First-principles data

- interphase-boundary diffusion of Se along coincidence-matched Rh(111)/Al-terminated α-Al2O3(0001), 3:1 coincidence cell, rotation angle 30°, Al2O3 strained by -2.2% and -2.2%: r2SCAN meta-GGA (remark: this method missed its lab check; an idealized interface; the cell's two interfaces act on each other across the thin layer) migration barrier of the pair of substitutional Se and a vacancy on Rh sites (along [-101]) 1.44 eV, migration barrier of the pair of substitutional Se and a vacancy on Rh sites (along [1-21]) 1.44 eV